First-principles data

Compound  Space group  Theory  Lowest zone-center optical phonon frequency (negative if imaginary) [cm-1]
orthorhombic Sr₂ZrSnO₆  Pmm2, no. 25  MACE-MPA-0 (machine-learned potential)  10.30